Simulation summary

NiAs-type vanadium(II) sulfide
functional: r2SCAN meta-GGA
lattice constant a: 3.176 Å
lattice constant c: 6.067 Å
density: 5.202 g/cm³
mean distance to the nearest neighbour: 2.380 Å
mean distance from V to its 6 nearest neighbours: 2.380 Å
expt.: a = 3.34, c = 5.79 Å (hexagonal), density 4.89 g/cm³ (hexagonal, theoretical density)